First-principles data

According to RPBE, Se solute atom at the Σ9 (114) symmetric tilt grain boundary about the [1-10] axis in body-centred cubic Mo (Γ = 1/0.84 atoms/nm²) (remark: only its sign in r2SCAN was checked against measurements) has a Δ(2γ_int) per solute atom in the Rice-Wang model, solute in the as-cleaved position (negative = embrittling) of -2.66 eV.